First-principles data

- LuFeBC (P4mm): MACE-MPA-0 (machine-learned potential) elastic constant C11 181.1 GPa, elastic constant C12 73.71 GPa, elastic constant C13 81.87 GPa, elastic constant C33 199.9 GPa, elastic constant C44 -80.60 GPa
- CaRh2O4 (Fd-3m), +4.5% uniaxial strain along [111]: DFT (PBE) (remark: doubtful) strain energy per atom 12.29 meV/atom